First-principles data

| compound | symmetry | system | functional | remark | substitutional energy [eV] |
|---|---|---|---|---|---|
| thortveitite-type O7Si2Y2 | - | yttrium-site scandium, 1-in-6 replacement | HSE06 hybrid DFT | doubtful: it includes the strain energy of another functional's geometry | 0.39 |
| CdMgP4Si2 | I-4, tetragonal | cadmium-site gallium, 1-in-4 replacement | r2SCAN meta-GGA | - | 0.73 |
| AlAu2Hf | Fm-3m, cubic | gold-site zinc, 1-in-16 replacement | r2SCAN meta-GGA | doubtful | 0.88 |
| B2CS3Zr6 | P-1, triclinic | sulfur-site chlorine (site 1 of 2), 1-in-9 replacement | HSE06 hybrid DFT | - | 1.13 |
| IrMgTaZn | F-43m, cubic | iridium-site ruthenium, 1-in-8 replacement | DFT (PBEsol) | - | 0.89 |
| antiperovskite Ca3SnO | Pm-3m | Cl substituting for Sn, 1 in 7 | HSE06 hybrid DFT | doubtful: it includes the strain energy of another functional's geometry | 2.00 |
| Hf3N7Zr4 | R3, rhombohedral | nitrogen-site oxygen (site 2 of 3), 1-in-14 replacement | DFT (PBEsol) | doubtful | -1.28 |
| cubic double perovskite AlO6Sr2Ta | - | tantalum-site zinc, 1-in-4 replacement | WC | - | 11.10 |
| Cd3Mg3S2Se4 | P3m1, trigonal | cadmium-site antimony (next to 3 S and 1 Se), 1-in-12 replacement | r2SCAN+rVV10 | - | 2.84 |
| Y2Ni2O7 | Fd-3m | P substituting for O (next to 2 Ni), 1 in 28 | vdW-DF | doubtful: it includes the strain energy of another functional's geometry | 2.09 |
| CaAuAs | P31m | S substituting for As (next to 3 Au and 6 Ca), 1 in 9 | r2SCAN meta-GGA | - | -0.65 |
| Cd3MgTe4 | Pmm2, orthorhombic | cadmium-site gallium (site 1 of 2), 1-in-12 replacement | MACE-MPA-0+D3(BJ) (machine-learned potential) | - | 0.64 |
| Ag6InSn | P-6m2, hexagonal | tin-site gallium, 1-in-6 replacement | PET-OMat-S (machine-learned potential) | - | 0.03 |
| In7P6Sb | Cm | Pb substituting for In (site 5 of 7), 1 in 21 | AM05 | doubtful: it includes the strain energy of another functional's geometry | 1.24 |
| AlCoMn2 | F-43m, cubic | aluminum-site mercury, 1-in-8 replacement | BEEF-vdW | doubtful: it includes the strain energy of another functional's geometry | 2.18 |
| O11SrTa4 | P6_322, hexagonal | tantalum-site bismuth (site 1 of 2), 1-in-8 replacement | r2SCAN meta-GGA | - | 8.24 |
| BaCN2 | R-3c | Ca substituting for Ba, 1 in 12 | AM05 | doubtful: it includes the strain energy of another functional's geometry | 0.02 |
| Cd3Sb3Tl2 | P-1, triclinic | cadmium-site aluminum (3-fold site), 1-in-12 replacement | r2SCAN meta-GGA | - | 0.55 |
| MgSc2Zr | P4/mmm, tetragonal | zirconium-site titanium, 1-in-8 replacement | DFT (PBEsol) | - | 0.30 |
| Cu3SbSe4 | P-43m, cubic | selenium-site phosphorus, 1-in-16 replacement | HSE06 hybrid DFT | - | 1.14 |
| As2Ge2Te5 | P-3m1, trigonal | germanium-site cadmium, 1-in-8 replacement | r2SCAN+rVV10 | - | -0.65 |
| Ge2Hf3 | P4/mbm, tetragonal | germanium-site molybdenum, 1-in-12 replacement | DFT (PBEsol) | - | 3.09 |
| CoIr2Ru | I-4m2, tetragonal | iridium-site manganese (site 1 of 2), 1-in-16 replacement | mBEEF | doubtful: it includes the strain energy of another functional's geometry | -1.20 |
| BiF6Tl | R-3, rhombohedral | bismuth-site lead, 1-in-4 replacement | HSE06 hybrid DFT | doubtful: it includes the strain energy of another functional's geometry | 1.85 |